Calculated properties

Within r²SCAN+rVV10, Br6K2LiSc [No. 225] is found to have a magnetic moment of 0.00 μB/atom.

Within r²SCAN+rVV10, BaSSe3Ta2 [No. 35] is found to have a magnetic moment of 0.00 μB/atom.

As2Ca2Zn [No. 72] was studied in GGA-PBE, where its magnetic moment equals 0.00 μB/atom.

Within r²SCAN, Cr5NaSe8 [No. 12] is found to have a magnetic moment of 1.07 μB/atom.

Zr2FeNiGa2 [Pmn21] was studied in GGA-PBE, where its magnetic moment equals 0.00 μB/atom.

BrCa2FeO3 [No. 129] was studied in r²SCAN+U+rVV10, where its magnetic moment equals 0.00 μB/atom.

Within r²SCAN, Au2InGa2 [P63/mmc] is found to have a magnetic moment of 0.00 μB/atom.

Within GGA-PBE, B3ClO4 [No. 43] is found to have a magnetic moment of 0.00 μB/atom.

Within r²SCAN+U, Cr2F6Li [No. 102] is found to have a magnetic moment of 0.00 μB/atom.

Within r²SCANh, chalcopyrite MgSiP2 [I-42d] is found to have a magnetic moment of 0.00 μB/atom.

Within r²SCAN, FKO5P2 [No. 1] is found to have a magnetic moment of 0.00 μB/atom.

F6LiMn2 [No. 102] was studied in r²SCAN, where its magnetic moment equals 0.00 μB/atom.

Na3Se4Ta [No. 31] was studied in r²SCAN+rVV10, where its magnetic moment equals 0.00 μB/atom.

Within GGA-PBEsol, LaRh3Si2 [No. 191] is found to have a magnetic moment of 0.00 μB/atom.

Cr3F20FeMn4 [No. 2] was studied in r²SCAN+U, where its magnetic moment equals 0.29 μB/atom.

PdZn2 [No. 62] was studied in r²SCAN, where its magnetic moment equals 0.00 μB/atom.